Calculated properties

crystal	symmetry	case	method	remark	result	expt.
fluorite cadmium(II) fluoride	-	+1.6% equibiaxial strain in (001)	PBEsol	doubtful	mh* (harmonic average over directions) 2.689 m0	-
TiRuAl2	F-43m	-	WC	-	mh* (harmonic average over directions) 0.610 m0	-
3C-silicon carbide	F-43m	-1% axial strain in the [110] direction	PBE+D3	doubtful	mh* (harmonic average over directions) 0.501 m0; strain-induced change in total energy 1.496 meV per atom; applied uniaxial stress (σ > 0 for tension) -4.656 GPa	unstrained SiC (3C, F-43m): hole mass = 0.45 m_e
La2O2Te	I4/mmm	-	PBE	doubtful	mh* (harmonic average over directions) 0.505 m0	-
ScInAlN3	P3m1	-	WC	doubtful	mh* (harmonic average over directions) 0.711 m0	-
K4ZnAsP	R3m	-	PBEsol	doubtful	mh* (harmonic average over directions) 2.272 m0	-
cubic cadmium selenide	F-43m	+0.8% equibiaxial strain in (111)	PBEsol+D3(BJ)	-	mh* (harmonic average over directions) 0.136 m0	unstrained CdSe (P63mc): hole mass = 0.6 m_e (density-of-states)
MgZnSe2	P3m1	-	rSCAN	-	mh* (harmonic average over directions) 0.406 m0	-